We ran DFT (r2SCAN) on Ti at the Σ11(332)[1-10] STGB in bcc Mo (substituting for Mo, 4.3 solute atoms per nm²) (remark: the solute's site lies off the boundary plane) and found that its shortest Ti-Mo distance is 2.65 Å, its Bader charge of the Ti solute is 1.20 e and its expansion normal to the boundary, relative to the clean one is -0.01 Å.